CoNi9Zn2 in P4/mmm was studied in r²SCAN, where its magnetic moment equals 0.59 μB/atom. MgIrTaO6 in P42nm, #102 was studied in r²SCAN, where its magnetic moment equals 0.00 μB/atom. Ba6Co7F26 in Cm was studied in r2SCAN+U, where its magnetic moment equals 0.08 μB/atom. Within r²SCAN, EuU4N5 in R-3m, #166 is found to have a magnetic moment of 0.00 μB/atom. Within r²SCAN, Ti2Co3Ni3 in Pmmm is found to have a magnetic moment of 0.33 μB/atom. Mn3VI8 in R-3m was studied in r2SCAN+U+rVV10, where its magnetic moment equals 0.00 μB/atom. Ta5Nb2V in Pbam, #55 was studied in r²SCAN, where its magnetic moment equals 0.00 μB/atom. Within r2SCAN+rVV10, Cs2CuI8 in P-1, #2 is found to have a magnetic moment of 0.00 μB/atom. Ba3Nb2MoO9 in P-3m1, #164 was studied in r2SCAN+U, where its magnetic moment equals 0.13 μB/atom. La4Cu2N in C2/m, #12 was studied in r²SCAN, where its magnetic moment equals 0.16 μB/atom. Y4FeSb in C2/c, #15 was studied in r²SCAN, where its magnetic moment equals 0.00 μB/atom. Ba3U2PuO9 in Cm, #8 was studied in r2SCAN+U, where its magnetic moment equals 0.53 μB/atom. Within r²SCAN, SrCuOSe in P63mc, #186 is found to have a magnetic moment of 0.14 μB/atom. Within r²SCAN, Co3Ni2 in R-3m, #166 is found to have a magnetic moment of 1.38 μB/atom. When Co0.6Ni0.4 (alloy, Fm-3m) is measured, the saturation moment per atom is 1.33 μB. WNi12Ga3 in P4/mmm, #123 was studied in r²SCAN, where its magnetic moment equals 0.07 μB/atom. Within r²SCAN, SrFeGaP in P4/nmm, #129 is found to have a magnetic moment of 0.00 μB/atom.